AlN, Al-site Ca next to Al-site Ge (CaAl–GeAl), charge -1, spin 1/2, about C1 symmetry, nucleus: Al with 4 N at 1.88 to 1.90 Å, 5.15 Å from the atom with the most spin by PBEsol on HSE06 geometries (remark: this charge is never the stable one; the isotropic part lacks core polarization) -> ²⁷Al isotropic hyperfine coupling constant 16.8 MHz, b(²⁷Al) = (A∥ − A_iso)/2 0.40 MHz